DFT results

formula; symmetry; case; functional; surface energy σ [J/m2]
CaCo₂F₆ (calcium cobalt fluoride); P-31m; (10-10) slab, top layer CoF₂, then CaF₂; r2SCAN+U; 0.87